Computed values

Crystal  System  Functional  Remark  Average Cl–Ir ICOHP of added Cl bonded to 1 Ir [eV]  Mean ICOBI per Cl–Ir bond, added Cl with 1 Ir neighbors
Ir(111), with a quarter layer of O in fcc hollows (2×2), after adsorbing 11.8 Cl per nm²  1.02 nm² surface cell  r²SCAN+rVV10  a rebuilt layer, which a real surface needn't reach; from a provisional projection; r2SCAN+rVV10's magnetism here may be an artefact  -3.65  0.56